First-principles data

Calculations on Na3PbIn3I8 in R-3m with r2SCAN+rVV10 yield an electric field gradient V<sub>zz</sub> at In of -1.28 ×10²¹ V/m², an asymmetry parameter η of the In EFG tensor of 0.16, a modulus of the indium nuclear quadrupole coupling e²Qq/h of 23.9 MHz and a maximum indium nuclear quadrupole resonance (NQR) frequency of 3.98 MHz. With r2SCAN+rVV10, we obtain for UI2Br2 in C2/c a minimum uranium–bromine bond distance d<sub>min</sub> of 2.86 Å and a minimum uranium–iodine bond distance d<sub>min</sub> of 2.88 Å. Calculations on Sr<sub>2</sub>Mg<sub>4</sub>Ga<sub>3</sub>Al in P-4m2, No. 115 with DFT-r2SCAN yield a spectral extent of optical hyperbolicity of 0.00 eV and an average interband ε₂ between 800 and 2500 nm of 28. With r2SCAN+rVV10, we obtain for C<sub>13</sub>H<sub>22</sub>N<sub>2</sub>O in P-1, No. 2 a conduction-band density-of-states effective mass of 8.2 m_0, an effective density of states in the conduction band at 300 K of 5.9e+20 cm^-3, a gap to the next-higher conduction band of 0.24 eV, a m<sub>dh</sub>* of 16 m_0, an effective density of states in the valence band at 300 K of 1.6e+21 cm^-3 and a splitting of the top two valence bands of 0.03 eV. With DFT-r2SCAN, we obtain for BaAu3In in Cmcm an electric field gradient V<sub>zz</sub> at Ba of -2.14 ×10²¹ V/m², an asymmetry parameter η of the Ba EFG tensor of 0.91, a modulus of the barium nuclear quadrupole coupling e²Qq/h of 12.2 MHz, a maximum barium nuclear quadrupole resonance (NQR) frequency of 6.88 MHz, an electric field gradient V<sub>zz</sub> at In of -8.99 ×10²¹ V/m² and an asymmetry parameter η of the In EFG tensor of 0.47. Calculations on RbAgGa<sub>2</sub>Cl<sub>8</sub> in P-3, No. 147 with r2SCAN+rVV10 yield an in-plane (ab) electron effective mass of 0.47 m_0 and a conduction-band effective mass along c of 0.49 m_0. With DFT-r2SCAN, we obtain for NiTi<sub>2</sub>Te<sub>4</sub> in C2/m, No. 12 a 44 component of the elastic stiffness tensor in Voigt notation of 48.3 GPa, a 55 component of the elastic stiffness tensor in Voigt notation of 36.4 GPa, a 66 component of the elastic stiffness tensor in Voigt notation of 30.4 GPa, a 15 component of the elastic stiffness tensor in Voigt notation of -12.1 GPa, a 25 component of the elastic stiffness tensor in Voigt notation of 9.1 GPa and a 35 component of the elastic stiffness tensor in Voigt notation of 8.1 GPa. Calculations on Ti<sub>6</sub>Al<sub>2</sub>O in P-3m1, No. 164 with DFT-r2SCAN yield an electric field gradient V<sub>zz</sub> at Ti of -3.81 ×10²¹ V/m², an asymmetry parameter η of the Ti EFG tensor of 0.32, a modulus of the titanium nuclear quadrupole coupling e²Qq/h of 22.7 MHz, a maximum titanium nuclear quadrupole resonance (NQR) frequency of 4.83 MHz, an electric field gradient V<sub>zz</sub> at Al of -0.34 ×10²¹ V/m² and an asymmetry parameter η of the Al EFG tensor of 0.00. Calculations on cesium hexafluorocobaltate(IV) in Fm-3m, No. 225 with r2SCAN+U shifted to the HSE06 gap yield a threshold energy for direct absorption of 10 per micrometer of 4.88 eV, an α<sub>direct</sub> at λ = 589 nm of 0.00 per μm and a photovoltaic efficiency limit of a 0.5 μm film from direct optical transitions of 0.0 %. With r2SCAN+U+rVV10, we obtain for In2CrTiF8 in P-1 an average volume per atom of 14 Å^3/atom. Calculations on GaAlBr4 in Pnna with r2SCAN+rVV10 yield a ΔE<sub>hull</sub> of 5 meV/atom, an atomisation energy per atom of 3.15 eV per atom and a ρ of 3.76 g/cm3. With DFT-r2SCAN, we obtain for Y<sub>5</sub>Zn<sub>2</sub>Sn in I4/mcm, No. 140 an avg. Bader charge (Y) of 1.35 e, an avg. Bader charge (Zn) of -2.02 e and an avg. Bader charge (Sn) of -2.45 e. With DFT-r2SCAN, we obtain for La<sub>4</sub>Sn<sub>2</sub>N in I4/mmm, No. 139 an avg. Bader charge (La) of 1.44 e, an avg. Bader charge (Sn) of -1.97 e and an avg. Bader charge (N) of -1.83 e. Calculations on BaSi<sub>7</sub>P<sub>10</sub> in P1, No. 1 with DFT-r2SCAN yield an avg. Bader charge (Ba) of 1.48 e, an avg. Bader charge (Si) of 2.06 e and an avg. Bader charge (P) of -1.59 e. With DFT-r2SCAN, we obtain for ScTi<sub>2</sub>N in Cmmm, No. 65 a bulk modulus of 126 GPa. With r2SCAN+rVV10, we obtain for Tl<sub>6</sub>SI<sub>2</sub>Cl<sub>2</sub> in C2/m, No. 12 a ΔE<sub>hull</sub> of 52 meV/atom, an atomisation energy per atom of 2.84 eV per atom, a ρ of 7.15 g/cm3 and a DFT+SOC formation energy of -0.696 eV per atom. With DFT-r2SCAN, we obtain for La<sub>2</sub>PdGa<sub>10</sub> in I4/mmm, No. 139 a modulus of the palladium nuclear quadrupole coupling e²Qq/h of 10.0 MHz and a maximum palladium nuclear quadrupole resonance (NQR) frequency of 3.01 MHz. Calculations on C<sub>16</sub>H<sub>32</sub>Cl<sub>2</sub>Ga<sub>2</sub>N<sub>2</sub>O<sub>2</sub> in P-1, No. 2 with r2SCAN+rVV10 yield an avg. Bader charge (N) of -1.31 e, an avg. Bader charge (H) of 0.07 e, an avg. Bader charge (Ga) of 1.48 e, an avg. Bader charge (C) of 0.09 e, an avg. Bader charge (O) of -1.27 e and an avg. Bader charge (Cl) of -0.70 e. Calculations on YPd<sub>2</sub>Cu<sub>2</sub>Ag in Imm2, No. 44 with DFT-r2SCAN yield a 11 component of the elastic stiffness tensor in Voigt notation of 208 GPa, a 12 component of the elastic stiffness tensor in Voigt notation of 82.6 GPa, a 13 component of the elastic stiffness tensor in Voigt notation of 109 GPa, a 22 component of the elastic stiffness tensor in Voigt notation of 204 GPa, a 23 component of the elastic stiffness tensor in Voigt notation of 96.7 GPa and a 33 component of the elastic stiffness tensor in Voigt notation of 188 GPa. Calculations on SrLaMnFeO6 in Cm with r2SCAN+U yield a magnetic moment per atom of 0.8 Bohr magnetons per atom. Calculations on Sc<sub>6</sub>GeS<sub>5</sub> in C2/m, No. 12 with DFT-r2SCAN yield a Drude plasma frequency of 4.81 eV, an rms electron group velocity at E<sub>F</sub> of 5.98 ×10⁵ m/s, a ρλ of 13.5 ×10⁻¹⁶ Ω m², a minimum unscreened plasma frequency of 4.66 eV, an ω<sub>p</sub>,max of 5.01 eV and a best-axis ρλ of 12.6 ×10⁻¹⁶ Ω m². Calculations on Hf8C5 in R-3m with DFT-r2SCAN yield an interband part of Im ε(ω) at a photon energy of 0.5 eV of 59, an interband part of Im ε(ω) at a photon energy of 0.75 eV of 35, an interband part of Im ε(ω) at a photon energy of 1 eV of 22, an interband part of Im ε(ω) at a photon energy of 1.25 eV of 22, an interband part of Im ε(ω) at a photon energy of 1.5 eV of 17 and an interband part of Im ε(ω) at a photon energy of 2 eV of 14. With DFT-r2SCAN, we obtain for Na6OSe2 in P-3m1 a splitting of the top two valence bands of 0.00 eV. Calculations on C<sub>9</sub>H<sub>10</sub>ClNO<sub>5</sub>S in P-1, No. 2 with r2SCAN+rVV10 yield a modulus of the sulfur nuclear quadrupole coupling e²Qq/h of 34.3 MHz, a maximum sulfur nuclear quadrupole resonance (NQR) frequency of 17.7 MHz, an electric field gradient V<sub>zz</sub> at Cl of 37.0 ×10²¹ V/m², an asymmetry parameter η of the Cl EFG tensor of 0.22, a modulus of the chlorine nuclear quadrupole coupling e²Qq/h of 73.1 MHz and a maximum chlorine nuclear quadrupole resonance (NQR) frequency of 36.8 MHz.